Simulation summary

AM05 predicts that triclinic AlGaSTeSe in #1 (ordered, space group P1, 43% unlike pairs) (remark: doubtful: it includes the strain energy of another functional's geometry) has an energy per atom referenced to the P1-ordered phase with 71% unlike pairs of 4.351 meV atom⁻¹.